Computed values

crystal; symmetry; system; lab value; method; result
rock-salt ZnO; Fm-3m; -0.5% biaxial strain in the (001) plane; unstrained ZnO (rock salt, Fm-3m): density 6.91 g/cm³; PBEsol; "density 6.951 g/cm³; mean distance to the nearest neighbour 2.126 Å; shortest distance from O to its first shell of neighbours 2.126 Å; longest distance from O to its first shell of neighbours 2.150 Å; strain normal to the (001) plane 0.604 %"
KLiBr3; R-3c; -; -; PBE; "density 3.268 g/cm³; mean distance to the nearest neighbour 2.846 Å; lattice constant a 7.896 Å; lattice constant c 16.14 Å; mean distance from the Li site to its 6 nearest neighbours 2.687 Å"